Within r2SCAN meta-GGA, the copper nickel sulfide CuNiS2 [I-42d, tetragonal] is found to have a λ at the reflectance dip of 420 nm and a reflectivity at the dip wavelength of 25 %.